Compound  Case  Theory  Remark  Radial distance R of the 4 nearest C atoms from Co [Å]  Co–C bond-stretching stiffness for each of the 4 C atoms closest to Co [eV/Å²]
4H-silicon carbide  Co_Si, 4H polytype, hexagonal (h) Si site, charge +1  GGA-PBEsol  from a small supercell, whose images affect the defect strongly  1.87  9.0